First-principles data

According to LDA, Pb2ZnSSe2 [Imm2] has a formation energy per atom of -0.46 eV per atom.